Computed values

antifluorite Ir2P
functional: PBEsol with spin–orbit coupling
electron phonon coupling lambda: 0.29
three lowest branches share of lambda: 51 %
superconducting temperature: 0.00 K
superconducting temperature anisotropic: 0.00 K
Sommerfeld coefficient with phonon enhancement: 3.5 mJ/(K² mol of formula units)
states of both spins at Fermi level: 0.38 per eV per atom

BiAlSe (P21/m), at 600 K
functional: r²SCAN+rVV10
frequency below which heat is carried in 100 nm grains (50%): 38 cm-1
frequency below which heat is carried in 100 nm grains (90%): 155 cm-1

SrPdF4 (I4/mcm)
functional: DFT-r2SCAN
percent change of axes for 1 percent of volume (a): 0.39
percent change of axes for 1 percent of volume (c): 0.22

Ba2CaBi2 (Cmc21), at 300 K
functional: r²SCAN+rVV10
frequency below which heat is carried (50%): 25 cm-1
frequency below which heat is carried (90%): 57 cm-1